AgTlSn2Cl6 (P1), neutral Sn vacancy (6-fold site), 30-atom cell | PBEsol | mean outward shift of the defect site's first shell of neighbours: -0.011 Å | largest shift of a host atom: 1.573 Å
tetragonal Ga3InP2As2 (P-4m2, #115), neutral Ga_In, cell size N_atoms = 32 | r2SCAN | mean outward shift of the defect site's first shell of neighbours: -0.133 Å | largest shift of a host atom: 0.134 Å
tetragonal Ga4Zn3PdBa2 (P-4m2, #115), neutral Ga_Zn (4-fold site), cell size N_atoms = 30 | r2SCAN | mean outward shift of the defect site's first shell of neighbours: 0.008 Å | largest shift of a host atom: 0.025 Å
HfTi5Nb2N8 (I4/mmm), neutral Nb vacancy, 32-atom cell | r2SCAN | mean outward shift of the defect site's first shell of neighbours: 0.009 Å | largest shift of a host atom: 0.119 Å